Simulation summary

compound & space group & system & functional & remark & substitution energy [eV] \\
\hline
In5As3S3 & Pm & Zn_In (next to 4 As), 1 of 15 replaced & SevenNet-0 (machine-learned potential) & - & -0.19 \\
ordered WS0.25Se1.5Te0.25 & P3m1 & Br_Te, 1 of 4 replaced & rev-vdW-DF2 & - & 0.01 \\
Y4Ru3In & P4/mmm & Ga_In, 1 of 4 replaced & r2SCAN & - & -0.29 \\
FeBi2HfO6 & P21/c & Sn substituting for Bi, 1 in 8 & PBEsol & - & -0.64 \\
SrPtAl6 & P4/mmm & Pd_Pt, 1 of 4 replaced & HSE06 & - & 0.82 \\
HfZr4C2N3 & I4mm & Ta substituting for Zr (site 3 of 4), 1 in 20 & HSE06 & - & 0.59 \\
Zr4PtGa3 & Pmm2 & Au_Pt, 1 of 4 replaced & BEEF-vdW & - & 1.19 \\
TiNiSi & P-62m & Ge_Si (next to 3 Ni and 6 Ti), 1 of 9 replaced & r2SCAN+SOC & - & 0.44 \\
Y2FeIr4P3 & C222 & Co substituting for Ir (site 2 of 3), 1 in 12 & HSE06 & - & 0.89 \\
AuAg2SiSe4 & I-42m & Al_Si, 1 of 4 replaced & PET-OMat-S (machine-learned potential) & - & -0.61 \\
Cd7SSe2Te4 & Cm & In_Cd (site 4 of 7), 1 of 14 replaced & r2SCAN & - & 0.85 \\
HfPtAl & P-62m & Co substituting for Pt (next to 3 Al and 6 Hf), 1 in 9 & LDA & doubtful: it includes the strain energy of another functional's geometry & 1.23 \\
YAu2Al4Si & P4/nmm & In substituting for Au (5-fold site), 1 in 8 & PBEsol & - & 2.56 \\
ordered Mg0.25Hg0.75Se0.25Te0.75 & R3m & As_Te (next to 1 Hg and 3 Mg), 1 of 12 replaced & LDA & - & 1.21 \\
two-layer pseudowollastonite (calcium metasilicate) & - & Ba_Ca (site 2 of 2), 1 of 6 replaced & PBEsol & - & 0.49 \\
TaSn2 & P3_212 & Ge_Sn, 1 of 18 replaced & BEEF-vdW & doubtful: it includes the strain energy of another functional's geometry & -0.24 \\